{"formula": "Cu2 Ge1 Se2 Te1", "sg": "Cc, No. 9", "case": "(13-1) facet", "xc": "r2SCAN+rVV10", "surface energy [J m⁻²]": 0.52}
{"formula": "Ag1 Cd1 Cs1 S2", "sg": "Cccm, No. 66", "case": "(010) facet", "xc": "r2SCAN+rVV10", "remark": "may be polar", "surface energy [J m⁻²]": 0.90}
{"formula": "Sb1 Si1 Zr1", "sg": "Pnma, No. 62", "case": "(102) facet", "xc": "DFT-r2SCAN", "surface energy [J m⁻²]": 1.23}
{"formula": "C2 N1 Ta1 Ti2", "sg": "P6₃/mmc, No. 194", "case": "(10-12) facet", "xc": "DFT-r2SCAN", "surface energy [J m⁻²]": 2.70}
{"formula": "Ba1 Be3 O4", "sg": "P6₃22, No. 182", "case": "(10-10) facet", "xc": "DFT-r2SCAN", "surface energy [J m⁻²]": 1.25}
{"formula": "Bi8 In3 Ir1 O28 Sb1 Ta3", "sg": "P1, No. 1", "case": "(010) facet", "xc": "DFT-r2SCAN", "remark": "may be polar", "surface energy [J m⁻²]": 0.89}
{"formula": "D023-ZrGa3", "sg": "I4/mmm", "case": "(116) surface", "xc": "DFT-r2SCAN", "surface energy [J m⁻²]": 1.22}
{"formula": "Ir16 Li1 O48 Sr7", "sg": "P31m, No. 157", "case": "(0001) facet", "xc": "DFT-r2SCAN", "remark": "may be polar", "surface energy [J m⁻²]": 0.75}